{"formula": "Sm6ReO12", "sg": "R-3", "xc": "r2SCAN meta-GGA", "remark": "4f moments left out; the magnetic order is undecided", "magnetic moment [μB per atom]": 0.05}
{"formula": "Tl2Ag2TiTe4", "sg": "P42/mcm", "xc": "r2SCAN+rVV10", "magnetic moment [μB per atom]": 0.00}